compound & space group & method & mean atoms-in-molecules (AIM) charge on Ag [e] & mean atoms-in-molecules (AIM) charge on Se [e] \\
\hline
Ag2Se & P4/nmm & r2SCAN+rVV10 & 0.25 & -0.50 \\